Simulation summary

## Ta3SnH2 [Ama2]
r²SCAN results
calculated band gap E$_g$: 0.00 eV

## hexagonal ZnCaSi [No. 194]
r²SCAN results
solar absorptance of a flat surface: 50 %
LSPR quality factor −ε′/ε″ (λ = 532 nm): 0.06
reflectance at 532 nm: 57 %
T$_{vis}$ (daylight, 10 nm thick film): 18 %
reflectance contrast between polarisations at 532 nm: 12 points
ratio of the second-largest to the largest principal plasma energy: 1

## trigonal Mo$_2$AlKO$_8$ [No. 164]
r²SCAN results
volume per atom: 15.6 A^3/atom

## rhombohedral Sn$_2$Rb$_2$O$_3$ [No. 166]
an optimally tuned hybrid (PBE-based, with a spin-orbit correction) results
calculated direct–fundamental bandgap difference (optimally tuned hybrid functional): 0.00 eV

## tetragonal Ni$_2$Lu$_5$Sb [No. 140]
r2SCAN+rVV10 results
maximum directional plasma frequency ω$_p$,max: 2.34 eV
middle plasma frequency divided by the lowest: 1.0

## CsCuO2 [Cmcm]
HSE06 results
calculated smallest direct band-gap energy E$_g$,dir: 3.34 eV
ρ: 4.28 g cm⁻³
decomposition energy (negative if stable): -34 meV/atom

## monoclinic RbCs$_2$Cl$_3$F$_{12}$ [No. 12]
HSE06 results
magnetic moment per atom: 0.00 μB per atom

## hexagonal Sn$_3$Ti$_5$S [No. 193]
r²SCAN results
r2SCAN electron-phonon resistivity at 300 K in the lowest-resistivity direction: 46.36 uOhm cm
ρ$_{max}$/ρ$_{min}$ over crystal directions in r2SCAN: 2.13
r2SCAN electron-phonon resistivity at 77 K in the Ziman approximation: 9.26 uOhm cm
r2SCAN phonon-limited TCR at 300 K: 0.377 % per K
Drude mean free time of electrons at 300 K from the r2SCAN functional: 12.2 fs
ħω_p (r²SCAN): 2.37 eV

## hexagonal LiI$_3$ [No. 189], no spin
r2SCAN+D4 results
ρ: 4.14 g cm⁻³
total density of states (TDOS) at E$_F$: 0.033 per eV per atom

## monoclinic AuICl$_2$ [No. 12]
r²SCAN results
V$_{zz}$(Cl): 29.50 10²¹ V/m²
EFG asymmetry parameter η at Cl: 0.15
pure quadrupole resonance frequency of ³⁵Cl: 29.26 MHz
C$_Q$(³⁵Cl): 58.29 MHz

## tetragonal TiZnCu$_2$Se$_4$ [No. 82], temperature: 300
Boltzmann equation in PET-MAD, on a structure that the potential relaxed and DFT didn't results
off-diagonal fraction κ$_{OD}$/κ$_L$ at 300 K (phonon Boltzmann transport, MLFF): 3 %
4ph share of the total scattering rate of heat-carrying phonons at 300 K (phonon BTE with an ML potential): 19 %
κ-weighted median phonon MFP (MLIP, BTE, 300 K): 126.6 nm

## rhombohedral Bi$_2$PbS$_4$ [No. 166]
PBEsol results
static relative permittivity: 53.2